DFT results

r2SCAN gives a Ga atom (bonded to 5 O at 1.90 to 2.01 Å) in Ga₂O₃ with an amorphous structure (defect-free, melt-quenched sample 3) (remark: such values missed their lab check; a learned potential made the glass; the sign means little, as η is near 1) a nuclear quadrupole coupling constant C_Q of ⁷¹Ga of -15.7 MHz and a η_Q of 0.97.
LAK on r2SCAN geometries predicts that a Ga atom (bonded to 4 O; 3.24 Å from the defect) at an O vacancy holding one H (charge -1; as H on metal; the missing O was bonded to 2 Ga and 1 Zn; nearest metals Zn at 1.2 Å, Ga at 1.8 Å, Ga at 2.2 Å, Zn at 3.1 Å and Zn at 3.6 Å) in amorphous InGaZnO_x (In/Ga/Zn molar ratio 1/3/2) (remark: such values missed their lab check; a learned potential made the glass; metals trap two of the electrons, and in HSE06 such forms are almost never as stable as charge +1; includes a lasting rearrangement of the glass) has a nuclear quadrupole coupling constant C_Q of ⁷¹Ga of -18.2 MHz.
LAK on r2SCAN geometries predicts that a Ga atom (bonded to 4 O; 3.33 Å from the defect) at an O vacancy (charge +2; the missing O was bonded to 1 In, 1 Ga and 1 Zn; nearest metals Zn at 1.9 Å, In at 2.2 Å, Ga at 2.5 Å, Ga at 3.2 Å and Ga at 3.3 Å) in a-InGaZnO₄ at a low density of 4.75 g/cm³ (remark: such values missed their lab check; a learned potential made the glass) has a nuclear quadrupole coupling constant C_Q of ⁷¹Ga of 29.1 MHz.
LAK on r2SCAN geometries gives a Ga atom (bonded to 4 O at 1.81 to 1.88 Å) in amorphous In-Ga-Zn oxide (In:Ga:Zn = 2:1:1) (defect-free, quenched sample 1) (remark: such values missed their lab check; a learned potential made the glass) a nuclear quadrupole coupling constant C_Q of ⁷¹Ga of 11.5 MHz.
HSE06 on r2SCAN geometries gives a Ga atom (neighbours O at 1.84, 1.84 and 1.85 Å; H at 1.57 Å; nearest metal Ga at 3.08 Å; 1.57 Å from the defect) at interstitial H (charge -1; as H on metal; nearest metals Ga at 1.6 Å, Ga at 2.1 Å, Ga at 3.0 Å, Ga at 3.1 Å and Zn at 3.3 Å) in amorphous Ga-Zn oxide (Ga:Zn = 5:1) (remark: such values missed their lab check; a learned potential made the glass; usually not the lowest form at this charge; includes a lasting rearrangement of the glass) a nuclear quadrupole coupling constant C_Q of ⁷¹Ga of -13.4 MHz and a η_Q of 0.83.
r2SCAN gives a Ga atom (bonded to 6 O; 2.89 Å from the defect) at interstitial H (charge +1; as a hydroxyl; nearest metals Zn at 2.2 Å, Zn at 2.4 Å, Zn at 2.5 Å, Ga at 2.7 Å and Zn at 2.9 Å) in amorphous Ga-Zn-O with Ga:Zn = 2:1 (remark: such values missed their lab check; a learned potential made the glass) a nuclear quadrupole coupling constant C_Q of ⁷¹Ga of -19.8 MHz and a η_Q of 0.60.
r2SCAN predicts that a Ga atom (bonded to 5 O at 1.85 to 2.06 Å) in amorphous In-Ga-Zn oxide (In:Ga:Zn = 3:1:1) (defect-free, quenched sample 3) (remark: such values missed their lab check; a learned potential made the glass) has a nuclear quadrupole coupling constant C_Q of ⁷¹Ga of 16.3 MHz and a η_Q of 0.86.
LAK on r2SCAN geometries gives a Ga atom (bonded to 5 O; 2.42 Å from the defect) at interstitial H (charge +1; as a hydroxyl; nearest metals Ga at 2.4 Å, In at 2.6 Å, In at 2.6 Å, In at 2.9 Å and In at 3.2 Å) in amorphous In-Ga-O with In:Ga = 1:1 (remark: such values missed their lab check; a learned potential made the glass) a nuclear quadrupole coupling constant C_Q of ⁷¹Ga of -26.5 MHz.